DFT results

Within r2SCAN+SOC, hexagonal PuGa2 (P6/mmm) is found to have a magnetic moment per atom of 1.77 μB/atom. Fe3GaAl2 (P4/mmm) was studied in HSE06 (remark: doubtful: it includes the strain energy of another functional's geometry), where its heat of formation equals 0.10 eV per atom. Within PET-OMAD-S (machine-learned potential), tetragonal ordered Mg0.4Hg0.6S (I-4m2) is found to have a Hill shear modulus of 15.67 GPa, a Young's modulus (Voigt–Reuss–Hill average) of 43.07 GPa, a c11 of 85.12 GPa, a c12 of 38.04 GPa, a c13 of 51.29 GPa and a c33 of 63.89 GPa. orthorhombic PbCd4Se5 (Imm2) was studied in PBEsol+D3(BJ), where its electron band mass equals 0.64 mₑ. Within PBEsol, tetragonal ordered Ge0.875Si0.125 (P-4m2) is found to have a volume of 22.6 Å³/atom. Within PBEsol, In2Al3PAs4 (Imm2) (+2% biaxial strain in the (001) plane) (remark: without LO-TO splitting) is found to have a highest Γ-point phonon frequency of 379 1/cm. monoclinic CoNi5 (C2/m) was studied in PET-OMat-S (machine-learned potential), where its volume equals 10.8 Å³/atom. Within PBEsol, Fe9Al2Ga (C2/m) (Immm order) is found to have an a-axis lattice constant of 6.934 angstrom, a unit-cell parameter b of 12.02 angstrom, a c-axis length of 4.006 angstrom, a density ρ of 7.633 g/cc and an average nearest-neighbor distance of 2.447 angstrom. Within LDA, cubic HfWMn4 (F-43m) (remark: doubtful: the average over energy may be far from the value at the Fermi level itself, and can even change the other way) is found to have a N(E) within ~0.2 eV of E_F of 1.615 states/eV per atom. orthorhombic LaFeO3 (Imma) was studied in HSE12, where its calculated bandgap energy equals 4.50 eV. Within LDA, trigonal PtSnMoS6 (P3m1) (remark: doubtful: it includes the strain energy of another functional's geometry) is found to have a heat of formation of -0.54 eV per atom. trigonal Ba2CoZnO2S2 (P3m1) (+2.4% isotropic strain within the (0001) plane) was studied in HSE06, where its magnetic moment per atom equals 0.38 μB/atom. tetragonal Ba2Y2O5 (P4/mmm) was studied in SevenNet-0 (machine-learned potential), where its Hill shear modulus equals 24.82 GPa, its Young's modulus (Voigt–Reuss–Hill average) equals 68.44 GPa, its c11 equals 140.4 GPa, its c12 equals 134.4 GPa, its c13 equals 56.36 GPa and its c33 equals 112.6 GPa. Ti4Ni2Si3Ge (Amm2) was studied in LAK, where its N(E) within ~0.2 eV of E_F equals 0.515 states/eV per atom. Nb3Ti2Mo2 (R-3m) (on the lattice of Nb3W2Mo2) was studied in HSE06, where its N(E) within ~0.2 eV of E_F equals 0.797 states/eV per atom. tetragonal PdIn2Br4Cl2 (I4/mmm) (uniaxial strain ∥ [001]: -1.5%) was studied in r2SCAN-L, where its volume equals 28.3 Å³/atom. hexagonal Na3Sr3Sb2Bi (P-62m) was studied in SCAN+rVV10, where its heat of formation equals -0.92 eV per atom. triclinic GeSeTe (P1) was studied in r2SCAN+D3(BJ) (remark: doubtful), where its harmonic mean of the directional hole effective masses equals 0.609 mₑ. Within PET-MAD-S 1.6 (machine-learned potential), NaAgIn2Se4 (Ama2) is found to have a highest Gamma-point phonon wavenumber of the calculated cell of 262.0 1/cm and a ΔE vs. I-4 order of 66.26 meV per atom. KHCl2 (R-3m) was studied in TM (remark: doubtful: it includes the strain energy of another functional's geometry), where its heat of formation equals -1.27 eV per atom. Within PBEsol, orthorhombic Fe3CuPtNi7 (Pmmm) is found to have a volume of 11.2 Å³/atom. Ta3V2CN4 (P3m1) was studied in PET-OMat-S (machine-learned potential), where its c44 equals 168.3 GPa, its ν (Hill average) equals 0.236, its polycrystalline longitudinal sound velocity equals 7.147 km s⁻¹, its S-wave velocity of the polycrystalline material equals 4.201 km s⁻¹ and its Debye temperature Θ_D from the average sound velocity equals 639.5 K. Within GAM, MnIrCoAl (F-43m) is found to have a calculated bandgap energy of 0.00 eV. cubic VAu3 (Pm-3m) was studied in HSE06, where its volume equals 17.5 Å³/atom.